Calculated properties

monoclinic hafnia, Ag interstitial, M_tot = 0 μ_B at q = +3, M_tot = 1 μ_B at q = +2 | DD-r2SCAN (remark: such values missed their lab check) | Franck–Condon energy EFC in final charge state +3, from the ground-state geometry of initial charge state +2: 1.08 eV | Huang–Rhys factor S for relaxation in charge state +3 from the geometry of charge state +2: 22 | effective mode energy in charge state +3, one-dimensional +3/+2 configuration coordinate: 43 meV | Franck–Condon energy EFC in final charge state +2, from the ground-state geometry of initial charge state +3: 1.23 eV | Huang–Rhys factor S for relaxation in charge state +2 from the geometry of charge state +3: 26 | effective mode energy in charge state +2, one-dimensional +3/+2 configuration coordinate: 41 meV
non-defect Si-O bond near the interface of a-InGaZnO4 covered by a-SiO2, 0.1 Å into the amorphous InGaZnO4 from interface 2, total charge 0, reaction: Si-O + H2 → Si-H + H-O | r2SCAN (remark: one path at one site in one model; an end point may not be fully relaxed; more than one step, with one saddle converged; not checked against measurements) | energy at the top of the minimum-energy path relative to the unreacted neutral site and isolated H2: 2.06 eV
one added water molecule (whole or as two hydroxyls) in amorphous InGaZnO4 of low density (4.75 g/cm³), at a site beside a void where it rests at charge 0 as two hydroxyls, with O bonded to Ga at 1.84 Å, In at 2.45 Å, and O bonded to Zn at 1.92 Å, In at 2.25 Å, Fermi level at the conduction band minimum, against water vapour | r2SCAN (remark: a learned potential made the glass; not checked against measurements, and a related check on crystals missed; without dispersion; one site in one model) | E^f (q = 0): -1.55 eV
adsorbed CH3 on the N/Ti-terminated (100) surface of TiN, lateral cell area: 1.07 nm² | RPBE//rev-vdW-DF2 (remark: not checked against measurements) | E_ads per adsorbate at 9.3 nm⁻² (average, negative = bound): -0.83 eV | E_ads per adsorbate at 10.2 nm⁻² (average, negative = bound): -0.64 eV
gas-phase reaction SiMe3(CH2Ph) → SiMe3 + CH2Ph | a collision-limit estimate on ωB97M(2)//PBE0-D3(BJ) (remark: not checked against measurements) | upper-bound log10 k(p→∞) at 200 °C, with k in s⁻¹: -18.4 | upper-bound log10 k(p→∞) at 300 °C, with k in s⁻¹: -11.7 | upper-bound log10 k(p→∞) at 400 °C, with k in s⁻¹: -7.0
wurtzite GaN alloyed with Zn and Nb at 8.33% and 4.17% of the cation sites, respectively, zero stress, one Ga42Zn4Nb2N48 SQS supercell, coherent switching path through the planar layered-hexagonal structure | r2SCAN+rVV10 | saddle-point volume per cation site: 22.51 Å³ | axial ratio c/a at the transition state: 1.427 | computed Eg (at the transition state): 1.81 eV
gas-phase ion-pair dissociation e⁻ + NbCl5(CO) → NbCl4(CO)⁺ + Cl⁻ + e⁻ | ωB97M-V//ωB97X-D3(BJ) (remark: not checked against measurements) | thermochemical threshold at 0 K: 7.03 eV
the reaction AlHCl* → AlH* + Cl* on Al-terminated Al3Ta(110) | r2SCAN+rVV10//rev-vdW-DF2 (remark: the same calculation in rev-vdW-DF2 missed its lab check; no saddle was found on the path; the top lies below the separated reactants or products) | top of the proposed energy profile, referenced to the adsorbed reactant: 0.53 eV
organosilicate glass (SiCOH) with one methyl group to three Si (modelled as Si30C10O55H30), reaction Si-CH3 + H2O → Si-OH + CH4 of one molecule with one Si-CH3 bond, at one 1.83 Å bond picked for a low product, with the attacked Si bonded to 3 O and 1 C, and the leaving C to 3 H and 1 Si at angles of 109°, 112° and 113° to the bond | r2SCAN on r2SCAN+rVV10 geometries (remark: barely checked against measurements; the glass is a bond-switching model; probably about 0.2 eV too low, to judge by coupled cluster on molecules) | reaction barrier measured from the free molecule and the empty glass: 1.67 eV | reaction barrier measured from the molecule's most stable state beside the bond: 1.55 eV
tungsten [No. 229], random distribution of interstitial nitrogen, N_defects/N_sites = 6.0/100 | PBEsol | electronic density of states at the Fermi energy, N(EF): 0.52 states/(eV atom)
silicon, substitutional N dopant, q = +1, defect density 1×10²⁰ cm⁻³, without phonon-carrier scattering | HSE06 (partly with r2SCAN force constants) + T-matrix and Boltzmann transport (remark: the same calculation in r2SCAN missed its lab check on dopants that give free carriers) | lattice thermal conductivity at 300 K with defect scattering from the mass difference only: 158 W/(m·K) | phonon thermal conductivity at 300 K with defect-induced force-constant changes but no mass difference: 132 W/(m·K)
the reaction Ru(EtCp)2* + H* → Ru(EtCp)* + EtCpH* on Ru(0001) precovered with 5.0 H per nm², 1.59 nm² cell, EtCpH: 1-ethylcyclopentadiene | rev-vdW-DF2 (remark: this method missed its lab check on clean surfaces' barriers; the search may have missed a lower arrangement of the layer; only an estimate, as no saddle converged) | transition-state energy relative to the separately adsorbed reactants: 1.94 eV